DFT results

SmBi3O4Cl4 (P4mm) by HSE06 (remark: 4f levels left out) -> computed smallest valence-to-conduction band separation at the same k-point 4.20 eV, computed band gap with SOC 3.34 eV